[r2SCAN] a-InGaZnO4 at a low density of 5.24 g/cm³, O atom (bonded to 2 In and 1 Ga; 3.25 Å from the defect) at an O vacancy holding two H (charge 0; as two H on metals; the missing O was bonded to 2 Ga and 1 Zn; nearest metals Zn at 1.7 Å, Ga at 2.0 Å, Ga at 2.7 Å, Zn at 2.8 Å and Zn at 3.5 Å) (remark: not checked against measurements; a learned potential made the glass; includes a lasting rearrangement of the glass; with the core hole its sign may differ): initial-state ΔBE(O 1s) vs. the O mean in the defect-free film = 0.23 eV, initial-state ΔBE(O 1s) vs. the same atom without the defect = 0.04 eV